DFT results

With DFT-r2SCAN, we obtain for Sc5In3N8 (Immm) a volume per atom of 11.9 Å^3/atom.
With DFT-PBEsol, we obtain for tetragonal Co1 Ni1 Zn2 (P4/mmm) a N(E) within ~0.2 eV of EF of 0.647 states/eV per atom, a ⟨vF⟩ of 2.772 10⁵ m/s, a shear modulus (VRH average) of 75.91 GPa, a modulus of elasticity (Hill average) of 199.9 GPa, a c11 of 322.1 GPa and a c12 of 60.09 GPa.